First-principles data

1. Cs3BrI2 in P4/mmm, tetragonal, (110) surface, 6.3 Å slab: RPBE (remark: doubtful: it includes the strain energy of another functional's geometry) surface energy 0.04 J/m2
2. NiIrSi2 in Pmn2_1, orthorhombic, (100) surface, 6.9 Å slab: vdW-DF-cx computed band gap 0.00 eV
3. InBP2 in R3m, rhombohedral, (11-20) surface, 7.3 Å slab: DFT (PBEsol) ionization potential 5.01 eV
4. Janus PtSSe in P3m1, trigonal: DFT (LDA) (remark: doubtful) density of states within about 0.2 eV of the Fermi level 0.169 states/eV per atom
5. CuSn4 in Ccce, (110) surface, 8.5 Å film: DFT (PBEsol) density of states within about 0.2 eV of the Fermi level 0.423 states/eV per atom
6. 2H-silicon carbide in P6_3mc, hexagonal, neutral Si vacancy (V_Si), supercell size: 48 atoms, chemical potential limit: Si-rich: SevenNet-l3i5 (machine-learned potential) formation energy 6.50 eV
7. ordered GaTe0.5Se0.5 in P3m1, trigonal: PBE+D3(BJ) hole mass (harmonic mean over directions) 0.118 m_e
8. PbSb4Te7 in P-3m1, trigonal, neutral Sb vacancy (V_Sb) (site 2 of 2), supercell of 36 atoms: DFT (r2SCAN) computed widest gap near the Fermi level 0.316 eV, computed gap between filled and empty levels 0.000 eV
9. gold(I) bromide in P4_2/ncm, tetragonal, two-dimensional structure, thickness of 5 layers: DFT (LDA) computed smallest direct gap 1.390 eV
10. tungsten(VI) oxide in P4/mmm, tetragonal, neutral W vacancy (V_W), biaxially strained by -1% in the (001) plane, cell of 32 atoms: DFT (PBE) (remark: doubtful: the moment doesn't fit the electron count, so bands are partly filled on this k-mesh) net spin moment of the cell 5.809 μB, largest spin moment on one atom 1.141 μB
11. B2PN in P-4m2, tetragonal: GFN1-xTB (tight binding) bulk modulus 235 GPa
12. NiPtO4 in P2/m, monoclinic, two-dimensional structure, 1 monolayer: r2SCAN+rVV10 ionization potential 7.74 eV